Simulation summary

In2AlGaSe6 [R3m], +0.75% uniaxial strain along [11-20] by HSE06+D3(BJ) → calculated smallest valence-to-conduction band gap at the same k-point 1.418 eV
PbHg2Zn3Se6 [Pmm2] by SCAN+rVV10 → calculated smallest valence-to-conduction band gap at the same k-point 0.801 eV
TiSHI [R3m] by TASK → calculated smallest valence-to-conduction band gap at the same k-point 1.736 eV
C2H6N4Se2 [P21/c], +1% biaxial strain in the (001) plane by DD-RSH-CAM → calculated smallest valence-to-conduction band gap at the same k-point 3.021 eV
MgS2 [R-3m] by GGA-PBEsol → calculated smallest valence-to-conduction band gap at the same k-point 1.046 eV
BaBiAlS4 [C2/m] by HSE06 → calculated smallest valence-to-conduction band gap at the same k-point 2.339 eV
thallous fluoride [Cmcm] by M05-2X → calculated smallest valence-to-conduction band gap at the same k-point 5.072 eV
Mg3ZnCd2S4Se2 [P1] by evGW0@r2SCAN → calculated smallest valence-to-conduction band gap at the same k-point 3.815 eV